Calculated properties

gaseous TiF(NMe2), name: (dimethylamido)fluorotitanium by ωB97M-V//ωB97X-D3(BJ) => ground-state spin multiplicity 3
gaseous Si(OMe)(OEt), name: ethoxo(methoxo)silicon by binary-encounter-Bethe (BEB) theory on Hartree-Fock orbitals with an ωB97M-V threshold (remark: not checked against measurements) => electron-impact ionization rate coefficient (Maxwellian electrons, kT = 2 eV) 3.3e-16 m³/s, electron-impact ionization rate coefficient (Maxwellian electrons, kT = 3 eV) 2.5e-15 m³/s, electron-impact ionization rate coefficient (Maxwellian electrons, kT = 5 eV) 1.6e-14 m³/s, electron-impact ionization rate coefficient (Maxwellian electrons, kT = 10 eV) 8.8e-14 m³/s